Task: estimate the MACE-MPA-0 (machine-learned potential) result for MgCdZn3SSe4 (Cm).
Answer: volume 24.8 Å³ per atom

Q: What does DFT-PBEsol give for theta-Al2O3 (uniaxial strain ∥ [010]: -1%)?
A: The static dielectric constant is 8.8.
In experiments on unstrained Al2O3 (R-3c), the static permittivity is 9.7 (at 10 GHz, substrate).

Q: What does RPA@r²SCAN give for NaLiMg2B2N4 (C222)?
A: The formation energy is -0.92 eV per atom.

Task: estimate the DFT-r2SCAN result for BaZnOS (P63mc, No. 186) (remark: without LO-TO splitting).
Answer: highest zone-center phonon 607 cm⁻¹

Task: estimate the DFT-r2SCAN result for TaHf2W3 (P4/mmm).
Answer: volume 17.8 Å³ per atom

Task: estimate the DFT (LDA) result for Ba4Cd4SiGe3 (I4mm) (remark: doubtful: it includes the strain energy of another functional's geometry).
Answer: formation energy -0.52 eV per atom

Q: What does DFT-PBEsol give for the magnesium zinc oxide Mg2ZnO3 (Cc, No. 9) ((001)-plane biaxial strain: +1.2%)?
A: The energy relative to the unstrained cell is 2.597 meV/atom and the mean in-plane stress, positive in tension is 2.889 GPa.

Task: estimate the PET-OMat-S (machine-learned potential) result for Pt6MgAl (Fm-3m) (remark: without LO-TO splitting).
Answer: highest zone-center phonon 280 cm⁻¹